DFT results

1. aqueous [Pb(NH3)6]²⁺, distorted pentagonal pyramidal, singlet: ωB97M-V/SMD//B3LYP-D4 with no outer waters lowest Wiberg bond order from Pb to ammonia 0.22, highest Wiberg bond order from Pb to ammonia 0.39